Simulation summary

compound	space group	case	method	mean outward shift of the defect site's first shell of neighbours [Å]	largest shift of a host atom [Å]
ordered GaSe0.375S0.625	#156	neutral S-site vacancy (VS) (site 3 of 5), periodic cell with 48 atoms	HSE06+D3	-0.258	0.259
Li2CdGe	#225	neutral Cd-site vacancy (VCd), periodic cell with 32 atoms	r²SCAN	-0.194	0.194